Calculated properties

| compound | symmetry | functional | static dielectric constant |
|---|---|---|---|
| NaIrS2 | R-3m | r²SCAN+D3(BJ)-ATM | 11.2 |